- Au3 Rb3 Sb2 (#166): r²SCAN+rVV10 density 7.02 g/cm³, cohesive energy 2.95 eV/atom
- Ge2 Li1 Mn5 (#122): DFT (r2SCAN) density 6.39 g/cm³, cohesive energy 3.35 eV/atom, states at Fermi level 0.383 per eV per atom